clean Ru(0001), one impact of a neutral 50 eV Ar atom, normal incidence, impact line 0.77 Å from a top Ru atom and 1.30 Å from another Ru atom 2.0 Å below the top, slab at 0 K by RPBE on r²SCAN geometries (remark: not checked against measurements; one trajectory, not a mean) -> residual energy change ΔE (relaxed slab and departed species at rest minus unperturbed slab and free projectile) 3.45 eV
polar Pca2₁ Hf0.5Zr0.5O2 with cation-site Al and anion-site H fractions of 6.25% and 3.12% respectively, zero pressure, one Hf15Zr15Al2O62H2 SQS by DFT (r2SCAN) (remark: not checked against measurements) -> a 5.270 angstrom, b 5.023 angstrom, unit-cell parameter c 5.051 angstrom
non-crystalline In-Zn oxide of metal composition In:Zn = 1:2, In atom (bonded to 4 O and 1 H; to 5 O without the defect; 2.11 Å from the defect) at interstitial H (charge -1; as H on metal; nearest metals Zn at 1.8 Å, In at 2.0 Å, In at 2.1 Å, Zn at 2.9 Å and Zn at 2.9 Å) by DFT (r2SCAN) (remark: such values missed their lab check, which had only other elements; a learned potential made the glass; usually not the lowest form at this charge; includes a lasting rearrangement of the glass) -> nuclear quadrupole interaction constant C_Q(¹¹⁵In) -262 MHz, quadrupole asymmetry parameter η 0.83
the aqueous cleavage of the B-O bond of B(OH)2-OSi(OH)3 (a cluster model of borosilicate glass) by water, no further explicit waters, etchant at 1 mol/L, direct path with no adduct by DLPNO-CCSD(T)/CBS//B3LYP-D4 plus ωB97M-V/SMD solvation (remark: this method missed its lab check) -> G(reactant complex) − G(separated reactants) at 25 °C 10.5 kJ mol⁻¹, transition-state Gibbs energy measured from the separated reactants, for formation of one B-O bond, breaking of another and transfer of H, 25 °C 149.3 kJ mol⁻¹, Gibbs free energy of the product complex relative to the separated reactants at 25 °C 9.0 kJ mol⁻¹
NiSi2 (Fm-3m), Al migration by the vacancy mechanism, on Si's site, paired with a vacancy of Si by RPBE on r²SCAN geometries (remark: the same calculation in r2SCAN missed its lab check; an upper bound) -> activation energy of diffusion at a fixed vacancy concentration 1.32 eV
the reaction Al(CH3)ClF* → Al(CH3)Cl* + F* on Al/Ru-terminated RuAl(110) by harmonic transition-state theory on r²SCAN+rVV10//rev-vdW-DF2 (remark: the same calculation in rev-vdW-DF2 missed its lab check on barriers; no saddle was found on the path; the slab's lower magnetic state isn't used) -> log10(kf/s⁻¹) at 200 °C 7.2, log10(kf/s⁻¹) at 300 °C 8.4, log10(kf/s⁻¹) at 400 °C 9.3, log10 of the reaction probability per incident gas molecule at 300 °C 0.0
reaction of Al(CH3)2(OH) with H2O to form Al(CH3)(OH)2 and CH4 in the gas phase by ωB97M-V//ωB97X-D3(BJ) -> molar reaction enthalpy ΔrH at T = 298 K -140.2 kJ mol⁻¹, reaction free energy ΔG at 100 °C and 1 bar -133.6 kJ mol⁻¹, reaction free energy ΔG at 200 °C and 1 bar -132.0 kJ mol⁻¹, reaction free energy ΔG at 300 °C and 1 bar -130.5 kJ mol⁻¹, reaction free energy ΔG at 400 °C and 1 bar -128.9 kJ mol⁻¹
a shorted capacitor of polar (Pca21) Hf0.5Zr0.5O2 (001) between O-ended IrO2(100) electrodes, 8 cation planes thick, ordered alloy, rutile IrO2 strained to fit the film, abrupt single-domain model, polarization counted from cubic fluorite, with 1/2 O added for each outermost cation at its top interface, polarized toward the top interface, reached by spontaneous reversal from the opposite polarity by RPBE on r²SCAN+rVV10 geometries (remark: the same calculation in HSE06 missed its lab check) -> electron barrier height for polarization directed away from the interface 3.29 eV, electron barrier height for polarization directed toward the interface 2.37 eV, hole barrier Φh at the interface with negative bound polarization charge 0.85 eV, hole Schottky barrier height with polarization pointing toward the interface 1.78 eV
titanium disilicide (Fddd, no. 70), argon atoms randomly occupying silicon lattice sites, c = 2.9/100 per lattice site, or 4% relative to Si sites only, static ions, directional average by LDA + Kubo-Greenwood on PBEsol geometries -> residual electrical resistivity 79.8 μΩ cm, concentration-normalised residual resistivity of the defects 28 μΩ cm per % of sites
hydroxylated monoclinic ZrO2 (-111) facet with 4.5 μ-OH groups per nm², N atom (bonded to 2 C and Ti, and to Zr of the surface; N-C 1.47 Å, N-Ti 2.05 Å, N-surface Zr 2.38 Å) of intact adsorbed Ti(NMe2)4, coverage 0.75 × 10¹⁴ cm⁻² by HSE06 ΔSCF on r²SCAN+rVV10 geometries (remark: not checked against measurements; a bond of the surface opens) -> ΔEB(N 1s) relative to N bound to 2 C and Ti in TDMAT vapor -0.27 eV
ordered Hf0.5Zr0.5O2 (Pc, no. 7), pair made of a La atom occupying a Zr lattice site and a Ti atom occupying a Hf lattice site (La(Zr)–Ti(Hf)), polar orthorhombic phase, Hf and Zr in alternate (001) planes, charge -2, spin 1/2, about C1 symmetry, nucleus: Ti with 7 O at 1.92 to 2.48 Å, part of the defect and with the most spin by hybrid DFT (HSE06) (remark: transition-metal guests' couplings missed their lab check; much of the isotropic part may be the PAW potential's error; the orbital term is left out, and may be large) -> isotropic HFCC of titanium-47 46.9 MHz
dimerized Si(100)-(2×1) with one terminal Si-H bond per dimer atom, etch step (*Si)SiI3 + I2(g) → *SiI + SiI4(g) (I2 breaking the last Si-Si back bond; once the site has reacted with 2 HI), lateral cell size: 1.18 nm² by r²SCAN+rVV10 (remark: not checked against measurements; may include the relief of strain in an etched pit) -> E_rxn (non-interacting products minus non-interacting reactants) -1.52 eV
fluorine-terminated m-HfO2(-111) with a F surface density of 18.3 nm⁻², etch step *HfF4 + *O + HF(g) + HF(g) → *HfF4-F + *O-H + HF(g) (HF splitting its H-F bond over HfF4 and O, with a second HF as the proton's relay), site with one Hf atom initially bonded to three O (1.96, 1.98, 2.22 Å) and four F (2.01, 2.05, 2.14, 2.34 Å), 1.31 nm² surface cell by ωB97M-V//r²SCAN+rVV10 (remark: not checked against measurements; the surface is metastable, as it has a lower form) -> forward activation barrier starting from the adsorbed reactant 1.41 eV, transition state energy with respect to the separated reactants 0.17 eV
Zn2SnO4 (P4122) doped with 3.1×10^21 cm^-3 Mo on Sn sites (25% substitution), periodic dopants in the neutral charge state, lattice vectors of the r2SCAN-relaxed undoped host, spin-orbit effects omitted by TASK on r²SCAN geometries (remark: not checked against measurements) -> theoretical Ē(second-lowest majority-spin Mo d gap level) − E_VBM 2.79 eV, theoretical bottom of the second-lowest majority-spin Mo d level in the gap (above the valence band edge) 2.62 eV, theoretical top of the second-lowest majority-spin Mo d level in the gap (above the valence band edge) 2.98 eV, occupation of the second-lowest majority-spin Mo d level in the band gap 0.0 %, share on Mo of the second-lowest majority-spin Mo d level in the gap 76 %
clean Cu(111), surface Cu atom (bonded to 9 Cu, and to Co of the adsorbate; level with the adsorbate-free surface's top heavy atom; one of 2 alike) beside the adsorbed product of the step CoCp(CO)2 → Co(C5H5)(CO)* + CO*, coverage 1.14 × 10¹⁴ cm⁻² by PBEsol ΔSCF on r²SCAN+rVV10 geometries (remark: its lab check passed, but had no case like this; not fully relaxed in its magnetic state; the product may have lower forms) -> Cu 2p3/2 core-level binding energy (CLBE, Fermi-level reference, aligned to one measured peak) 932.56 eV, Cu 2p3/2 binding energy shift relative to the substrate peak -0.25 eV
CoCp2 adsorbed on fluorinated β-Ga2O3(010), with 2.9 terminal F and 8.7 bridging F per nm², coverage 0.73 per nm², intact by r²SCAN+rVV10 (remark: the surface is metastable, as it has a lower form; a bond of the surface opens) -> adsorbate charge state from Bader charge analysis (net charge, electron gain negative) 0.48 e, vacuum-level change caused by the adsorbate -1.65 eV, absolute Hirshfeld spin moment of the adsorbate 0.85 μ_B